Calculated properties

1. clean Si0.75Ge0.25(001)-2×1, strained to the lattice of Si (−1.0%), reaction Si2H6(g) → Si2H5* + H* (dissociative adsorption) at the two atoms of one dimer (bare Ge and bare Ge), 2.36 nm² cell: HSE06-D3(BJ)//r²SCAN+rVV10 (remark: not checked against measurements; one random arrangement of the alloy) reactant adsorption energy (negative if bound) -0.75 eV, product energy referenced to the separated reactants -2.07 eV
2. amorphous SiO₂ slab with an areal density of 4.1 OH per nm², etch step (*O)2Si(OH)2 + HF(g) + H2O(g) → (*O)SiF(OH)2 + *OH + H2O(g) (HF breaking the Si-O back bond, with H2O as the proton's relay), at one SiO₄ unit with initial-state Si–O distances of 1.60, 1.63, 1.64 and 1.64 Å, lateral cell area 1.45 nm²: r²SCAN+rVV10 (remark: one patch of a glass that a learned potential made; one site of one small amorphous model; the surface is metastable, as it has a lower form) q_Bader(Si, reacting atom) at the TS 3.35 e, q_Bader(F, reacting atom) at the TS -0.85 e
3. a Si dangling bond (backed by two O and one Ge) near the interface of SiO2 on Ge(001), 1.1 Å into the amorphous SiO2 from interface 2, total charge 0, reaction: Si• + HF → Si-F + H: r²SCAN+rVV10 (remark: one path at one site in one model; the released atom ends up bonded, not free; not checked against measurements) forward activation energy 0.12 eV
4. clean Mo(110) single-crystal surface, ordered monolayer of the amine C10H6F17N (R-NH2 → RNH2*, R = 1H,1H,2H,2H-perfluorodecyl): optB88-vdW on rev-vdW-DF2 geometries (remark: this kind of calculation missed its lab check) grafting density giving the lowest per-molecule energy (of 2.38, 2.86 and 3.58) 2.86 molecules/nm²
5. clean Si(001)-2×1, strained by +1.5% in its plane, reaction Ge2H6(g) → GeH3* + GeH3* (dissociative adsorption; the two halves go to facing atoms of two dimer rows) at whichever two nearby dimer atoms give the lowest path (bare Si and bare Si), 2.44 nm² cell: rev-vdW-DF2//r²SCAN+rVV10 (remark: r2SCAN+rVV10 missed its lab check on barriers; a barrierless path may exist; a spin crossing wasn't calculated; the path was followed in a higher electronic state) Ea (relative to the adsorbed state) 0.41 eV, apparent activation energy (TS relative to the separated reactants) -0.08 eV, reverse activation barrier Ea(rev) 1.89 eV, max(Ej − Ei) over all states i and later states j of the reaction path 0.41 eV
6. AlN(0001), with NH2 on three in four of the top Al atoms and NH3 on the rest, after replacing 3.0 NH2 per nm² by F, 1.00 nm² cell: r²SCAN+rVV10 (remark: from a provisional projection; the polar slab has an unscreened field) avg. ICOHP (Al–N back bonds, intact), before modification, surface Al binding 1 added F -5.56 eV, post-modification mean ICOHP of surviving back bonds to N at surface Al bonded to 1 added F -5.73 eV
7. HfCp(NMe2)3 adsorbed on bare TiN(100), adsorbed without dissociation, 0.86/nm²: rev-vdW-DF2 (remark: the same calculation in r2SCAN+rVV10 missed its lab check) E_slab+ads − E_slab − E_ads,free -1.65 eV
8. otherwise clean Si(001) 2×1 surface with one P atom in the nearest equivalent outermost-layer site not bonded to the site, reaction H* + H* → H2(g) (recombinative desorption) at neighbouring atoms of two dimers in one row (Si-H and Si-H), 2.36 nm² surface cell: transition-state theory on HSE06-D3(BJ)//r²SCAN+rVV10 (remark: r2SCAN+rVV10 missed its lab check on barriers; a bare dimer is flat rather than buckled in some state) common logarithm of the reaction rate constant over the barrier (s⁻¹) at T = 400 °C -2.6, common logarithm of the reaction rate constant over the barrier (s⁻¹) at T = 600 °C 1.2, common logarithm of the reaction rate constant over the barrier (s⁻¹) at T = 800 °C 3.6, common logarithm of the reaction rate constant over the barrier (s⁻¹) at T = 1000 °C 5.3
9. gas-phase dissociative electron attachment e⁻ + GeH3(OMe) → GeH2(OMe) + H⁻: CCSD(T)//ωB97X-D3(BJ) (remark: not checked against measurements) reaction threshold energy from thermochemistry at 0 K 2.84 eV
10. bare monoclinic HfO2(001), O atom (bonded to H and C, and to 2 Hf of the surface; donating an H bond to O) of intact adsorbed EtOH, coverage 0.95 per nm²: r²SCAN on r²SCAN+rVV10 geometries (remark: the surface is metastable, as it has a lower form; at best metastable, as a reacted form is lower) Bader atomic charge q(O) in the electronic ground state -1.29 e, final-state Bader charge of O, including the core-hole charge -0.82 e, adsorbate's uptake of Bader electrons in response to core ionisation (overstates the charge transfer) 0.22
11. amorphous Al2O3 with 7.2 OH per nm², inhibitor layer of (diethylamino)trimethylsilane (bound by SiMe3(NEt2) + H* → SiC3H9* + C4H11N), 1.11 nm² cell: HSE06-D3(BJ)//r²SCAN+rVV10 (remark: r2SCAN+rVV10 missed its lab check on layers' densities and losses; one patch of a glass that a learned potential made; the slab has a lower form; this layer may not form) maximum coverage before sites run out or added molecules gain over 0.5 eV less than the first 2.7 molecules per nm²
12. clean Cu(100) single-crystal surface, ordered monolayer of the amine C4H11N (R-NH2 → RNH2*, R = butyl), Γ = 5.26 molecules nm⁻², 2/cell: rev-vdW-DF2 (remark: this kind of calculation missed its lab check; such tilts were far too large) mean tilt angle θ of the tails relative to the surface normal 24 deg
13. single Al atom on free-standing monolayer 1H-MoS₂ with a single Mo vacancy: r²SCAN+rVV10 (remark: not checked against measurements; the atom falls into the opening, which then holds it; leaving the opening costs more) barrier to cross the sheet from its landing position 0.00 eV
14. scandium trialuminide [Pm3̄m, no. 221], freestanding 1.18 nm (111) film, 5 monolayers, 300 K, transport along [12̄1]: PBEsol on rescaled r²SCAN geometries (remark: not checked against measurements) conductance per unit width in the ballistic limit 5.30 G₀/nm, area-normalized ballistic conductance 0.349 ×10¹⁵ S/m², Sharvin conductance per unit area relative to the bulk value 0.616, CRTA conductivity divided by the bulk value at identical τ 0.330
15. gas-phase dissociative electron attachment e⁻ + Hf(OiPr)3 → Hf(OiPr)2⁻ + OiPr: r²SCAN-D4//ωB97X-D3(BJ) (remark: not checked against measurements) reaction threshold energy from thermochemistry at 0 K 4.79 eV
16. gas-phase dissociation Mn(MeCp)(CO)3 → Mn(CO)3 + MeCp: r²SCAN-D4//ωB97X-D3(BJ) (remark: not checked against measurements; the double hybrid and the other functionals disagree) ΔE_diss(0 K) 4.81 eV